Calculated properties

r²SCAN predicts that MgPd3P in P2_1/c has an occupation n_4d per Pd atom of 9.3, an occupied Pd 4d band centre relative to EF of -3.21 eV, an occupation n_3p per P atom of 3.7 and an occupied P 3p band centre relative to EF of -4.78 eV.
r2SCAN + spin-orbit coupling predicts that ScInW2O8 in P-3m1 has a valence-band spin splitting of 0.00 meV, a coefficient α of the SOC-induced valence-band spin splitting of 0.00 eV Å, a magnitude of the conduction-band spin splitting of 0.00 meV and a coefficient α of the linear-in-k spin splitting in the conduction band of 0.00 eV Å.
r²SCAN predicts that Pt9Sn2Bi in P4/mmm has an optical reflectivity R at 450 nm of 60 %, an optical reflectivity R at 550 nm of 60 %, an optical reflectivity R at 633 nm of 62 % and an optical reflectivity R at 650 nm of 62 %.
r²SCAN predicts that Mo2Ru3Ga in P4/mmm has a magnitude of CQ(Ga) of 9.18 MHz and a highest ν_NQR(Ga) of 4.59 MHz.
r²SCAN predicts that Mn2Ir in Pnma has an occupation n_3d per Mn atom of 5.6, an occupied Mn 3d band centre relative to EF of -3.09 eV, an occupation n_5d per Ir atom of 8.2 and an occupied Ir 5d band centre relative to EF of -3.08 eV.
r²SCAN predicts that Pd2AsO4 in P-1 has an elastic constant C45 of 10.0 GPa, an elastic constant C46 of 1.1 GPa and an elastic constant C56 of 1.7 GPa.
r2SCAN+rVV10 predicts that La6Ir2AuTe3 in C2/m has a density of states at the Fermi level with spin-orbit coupling of 0.72 per eV per atom.
r²SCAN gives Ca2PdCu4Ge3 in P-4m2 a DOS(EF) of 0.38 per eV per atom.
HSE predicts that LiTl2AgTe2 in Ibam has a calculated electronic band gap of 1.11 eV.
r²SCAN predicts that Hf2CuGa in Amm2 has a cell volume per atom of 17.7 A^3/atom.
r²SCAN predicts that Y3BiO6 in R-3 has a B/G ratio of 2.51, a longitudinal sound velocity of 5.94 km/s, a vt of 3.03 km/s, a Debye sound velocity vD of 3.39 km/s, a Debye characteristic temperature of 405 K and a theoretical minimum κL of 1.1 W m-1 K-1.
r²SCAN gives Y6SiAs2Se3 in C2/m a nearest-neighbour bond length d(Y–Si) of 2.81 angstrom, a nearest-neighbour bond length d(Y–As) of 2.85 angstrom and a nearest-neighbour bond length d(Y–Se) of 2.95 angstrom.